Calculated properties

| Compound | Space group | System | Functional | Remark | Result |
|---|---|---|---|---|---|
| cubic Ir | Fm3̄m | sheared along [110] on (001), cell otherwise free to relax | DFT-r2SCAN | - | frequency of the softest non-translational phonon mode in a small supercell under 7% shear strain (negative values denote imaginary modes) 2.09 THz |
| HCl adsorbate on Ni-terminated δ-Ni₂Si(100) (lattice axes b < a < c) | - | - | rev-vdW-DF2 | this method missed its lab check on binding energies; some starts fell apart, so it may be short-lived | harmonic-oscillator adsorption free energy at 10 Pa, 200 °C 0.50 eV; harmonic-oscillator adsorption free energy at 10 Pa, 300 °C 0.70 eV; harmonic-oscillator adsorption free energy at 10 Pa, 400 °C 0.89 eV |
| bare TiN(100) surface | - | reaction RuCp2 → C10H9Ru* + H* (by C-H scission, on the surface's metal atoms; RuCp2 = bis(cyclopentadienyl)ruthenium) at a full inhibitor layer of bis(dimethylamino)dimethylsilane (bound by SiMe2(NMe2)2 → SiC4H12N* + C2H6N*; 1.1 per nm²), less one molecule per cell,, in-plane cell area 1.78 nm², pressure of the gas 10 Pa | transition-state theory on r2SCAN+rVV10 | not checked against measurements; an unconfirmed saddle; assumes that the H is carried off; other bonds change too; with estimated vibrations | base-10 logarithm of the per-site net rate in s⁻¹ at 150 °C, assuming no competing reactions -0.3; base-10 logarithm of the per-site net rate in s⁻¹ at 250 °C, assuming no competing reactions -0.2; base-10 logarithm of the per-site net rate in s⁻¹ at 350 °C, assuming no competing reactions -0.1 |
| ZrO₂ with the monoclinic P21/c structure, Mg acceptors on 6.25% of the cation sublattice, O-site vacancies (3.12%) providing charge compensation | - | zero stress, one Zr₃₀Mg₂O₆₂ special quasirandom structure (SQS) | r2SCAN+rVV10 | - | one third of the trace of the static dielectric tensor at fixed strain 18.7; ε_min^S (static, smallest principal value) 16.2; ε_2^S (static, ε_1^S ≤ ε_2^S ≤ ε_3^S, principal values) 19.6; maximum principal static dielectric constant, strain-clamped 20.5 |
| monoclinic As2Se3 | P21/c | Mg on As's site, on the 4e site with 3 Se neighbours at a mean 2.42 Å | DFT-HSE06 | not checked against measurements | lowest value of q among the stable charge states -1 e |
| aqueous conversion of [Bi(NH3)(OH)(H2O)4]²⁺ (octahedral, singlet) to [Bi(NH3)(OH)(H2O)5]²⁺ (pentagonal bipyramidal, singlet) | - | mass-balanced with liquid-phase water | ωB97M-V/SMD//B3LYP-D4 with 12 explicit outer waters and a learned potential's vibrations | not checked against measurements; unsure by about 10 kJ/mol | change in standard Gibbs free energy at 25 °C 24.0 kJ mol⁻¹ |
| gaseous HfCl2(OMe) | - | name: dichloro(methoxo)hafnium | ωB97X-D3(BJ) | - | Hf(center)–Cl(ligand) distance 2.351 Å; r(Hf-O) 1.888 Å; chlorine–hafnium–chlorine angle 124 °; angle Cl-Hf-O 118 ° |
| zinc blende GaN co-doped with 33.3% Ca and 16.7% Ta on the cation sites | - | zero stress, one Ga₂₄Ca₁₆Ta₈N₄₈ special quasirandom structure (SQS) | r2SCAN+rVV10 | - | effective coordination number of gallium 3.7; mean bond distance of Ga to its bonded neighbours 1.965 Å; effective coordination number of tantalum 3.8; mean bond distance of Ta to its bonded neighbours 1.940 Å; effective coordination number of calcium 3.9; mean bond distance of Ca to its bonded neighbours 2.303 Å |
| the gas-phase dissociative ionization e⁻ + SiH(OH)3 → SiH(OH)2 + OH⁺ + 2 e⁻ | - | - | CCSD(T)//ωB97X-D3(BJ) | not checked against measurements | thermochemical threshold at 0 K 18.76 eV |
| orthorhombic NiSi | Pnma | He at a vacancy trap on the Ni sublattice, He coordinated by 6 Si and 4 Ni, vacancy formation energy included, He referenced to He gas and removed Ni to elemental Ni | r2SCAN+rVV10 on rescaled r2SCAN geometries | not checked against measurements | solution energy without ZPE correction 4.32 eV; ΔE_sol (with r2SCAN ZPE correction) 4.43 eV |
| P63mc 4H-SiC with 1.56% substitution of C by As (7.6×10²⁰ cm⁻³) | - | ordered array of neutral impurities on hexagonal (h) sites, 4 nearest-neighbor Si, pure host's r2SCAN lattice, local symmetry 3m, spin-orbit coupling neglected | HSE06 on r2SCAN geometries | this method missed its lab check; another form is close in energy, and other methods may prefer it | theoretical carrier-induced bandgap shift at matched electron density (undoped host, uniform neutralising background) -0.026 eV; optical effective mass of the undoped host with the same number of electrons added in a jellium background 0.408 m_e; unscreened Drude plasma energy with the dopants replaced by jellium at the same free-electron density 1.60 eV |
| single gas-phase pair of neutral Ne and Sb atoms | - | lowest-lying state found, unrestricted orbitals | scalar-relativistic r2SCAN | - | 2M_S at R = 3 Å 3; 2M_S at R = 3.25 Å 3 |
| aqueous half-reaction [MnF4(H2O)2]⁻ + e⁻ ⇌ [MnF4]²⁻ + 2 H2O | - | - | ωB97M-V/SMD//B3LYP-D4 with no outer waters and a literature proton hydration energy | this method missed its lab check; the method's mean absolute error on like measurements is 0.49 V | standard reduction potential vs. SHE 0.13 V |
| a-InGaZnO₄ (low density, 4.75 g/cc) | - | O atom (neighbours Ga at 1.84 Å (which has 4 O), Ga at 1.90 Å (4 O), In at 2.11 Å (4 O); 2.3 Å from the defect) at an O vacancy (charge +2; the missing O was bonded to 1 In and 2 Ga; nearest metals In at 2.5 Å, Ga at 2.6 Å, Ga at 2.8 Å, Zn at 3.3 Å and Zn at 3.3 Å) | LAK on r2SCAN geometries | such values missed their lab check; a learned potential made the glass | ¹⁷O quadrupolar coupling constant C_Q 5.85 MHz; η_Q 0.17 |
| amorphous WO₃ with an OH density of 4.1 nm⁻², as a model of native W oxide | - | methoxo(methyl)bis(methylcyclopentadienyl)hafnium adsorbed, surface cell area 1.46 nm² | r2SCAN+rVV10 | not checked against measurements; one patch of a glass that a learned potential made | molecular adsorption energy (negative if bound) -1.41 eV |
| aqueous cleavage of the Si-O bond of Si(OPO(OH)2)(OSiH3)2-OSiH3 (a cluster model of SiO2) by HF | - | 3 added explicit waters, c(etchant) = 1 mol/L, along the associative path | ωB97M-V/C-PCM//B3LYP-D4 | this method missed its lab check; the change with temperature is unreliable | decadic logarithm of the Eyring–Polanyi rate per bond in s⁻¹ at 80 °C with etchant at 1 mol dm⁻³ 5.6 |